Simulation summary

pristine copper (111) substrate, Si atom (in a molecule with no bond to the surface; bonded to C and 3 Cl) of intact adsorbed Si(nPr)Cl3, surface coverage 1.14 nm⁻² / r2SCAN on r2SCAN+rVV10 geometries (remark: at best metastable, as a reacted form is lower) / ground-state Bader charge of Si 2.83 e
pristine platinum (111) substrate, Si atom (in SiH; bonded to H, and to 3 Pt of the surface) of reacted SiH4 (split into SiH (on Pt) and 3 × H (on Pt)), surface coverage 0.94 nm⁻² / r2SCAN on r2SCAN+rVV10 geometries (remark: other products may be lower) / ground-state Bader charge of Si 2.11 e / Bader charge on Si in the core-hole state, including the charge of the hole 0.76 e / Bader electrons gained by the adsorbate upon core-hole creation (overestimates the charge transfer) 2.01
uncovered (100) face of Si0.5Ge0.5, reconstructed into asymmetric dimers with primitive (2×2) periodicity, surface Si atom (bonded to Si and 2 Ge, and to C of the adsorbate; 0.5 Å below the adsorbate-free surface's top heavy atom) beside intact adsorbed hexafluorobutadiene, surface coverage 0.82 nm⁻² / r2SCAN on r2SCAN+rVV10 geometries (remark: one random arrangement of the alloy) / ground-state Bader charge of Si 0.73 e / Bader charge on Si in the core-hole state, including the charge of the hole -0.31 e
amorphous SiO2 film with W(110) top and bottom electrodes and 1.8 × 10¹⁴ cm⁻² of extra oxygen, Si atom (bonded to 3 O at 1.65 to 1.70 Å and 2 W at 2.61 to 3.08 Å; 1.1 Å from the defect's centre; 2.4 Å into the amorphous SiO2 from the electrode's outer plane) at an O vacancy (1.7 Å into the amorphous SiO2 from the electrode's outer plane) in a stack / r²SCAN (remark: one small model of the interface; the stack has a lower, rebuilt form) / ground-state Bader charge of Si 2.17 e / number of extra electrons on the core-ionised atom in bands within approximately 1 eV of the Fermi level 0.03